First-principles data

rev-vdW-DF2 predicts that the surface reaction Rh(CH2CHCH2)(CO)2(ads) → Rh(CO)2(ads) + CH2CHCH2(ads) on CO-covered Rh(211) (7.5 CO per nm²) (1.07 nm² cell) (remark: this method missed its lab check on clean surfaces' barriers; the layer rearranges into a higher form than its reference, and a lower one may exist; it binds differently on the clean surface; the clean surface's value is doubtful) has a ΔETS relative to the clean surface (gas-phase reference for both) of 2.36 eV.

RPBE//rev-vdW-DF2 predicts that the reaction MoCp2Cl2* → MoCpCl2* + (Cp)* on Mo(110) precovered with 14.3 Al per nm² (1.75 nm² cell) (remark: the clean surface's value is doubtful; the clean surface was searched harder than the layer; only an estimate, as no saddle converged; it binds differently on the clean surface) has a ΔETS relative to the clean surface (gas-phase reference for both) of 1.44 eV.

optB88-vdW//rev-vdW-DF2 predicts that the reaction Al(CH3CH(CH2)CH3)3* → Al(CH3CH(CH2)CH3)2* + CH3CH(CH2)CH3* on Al/Ni-terminated NiAl(110) precovered with 2.4 Me-amd per nm² (1.64 nm² cell, Me-amd: N,N'-dimethylacetamidinate) (remark: the same calculation in rev-vdW-DF2 missed its lab check on clean surfaces' barriers; the layer rearranges into a higher form than its reference, and a lower one may exist; it binds differently on the clean surface) has a ΔETS relative to the clean surface (gas-phase reference for both) of 1.00 eV.

r²SCAN+rVV10//rev-vdW-DF2 gives the reaction Ir(EtCp)(chd)* → Ir(cyclo[C(CHCH3)CHCHCHCH])(chd)* + H* on Ir(211) precovered with 7.7 NH per nm² (1.82 nm² cell, chd: 1,3-cyclohexadiene) (remark: the same calculation in rev-vdW-DF2 missed its lab check on clean surfaces' barriers; it binds differently on the clean surface; the clean surface's value is doubtful) a ΔETS relative to the clean surface (gas-phase reference for both) of 3.77 eV.